Calculated properties

According to anisotropic Eliashberg theory in r²SCAN, MgN5Zr4 in I4/m has a superconducting temperature by anisotropic Eliashberg theory in r2SCAN of 3.2 K.